Task: estimate the ωB97M-V/SMD//B3LYP-D4 with no outer waters result for aqueous [Pd(C2O4)(OH)(H2O)]⁻ (square planar, singlet, ligand bound by 2 carboxyl O; ligand, in any protonation state: oxalate).
Answer: smallest Pd–O_carboxyl WBI 0.30, highest WBI among the bonds from Pd to the ligand's carboxyl O atoms 0.37, Pd–hydroxido Wiberg BO 0.48 and Pd–OH₂ bond order (Wiberg) 0.25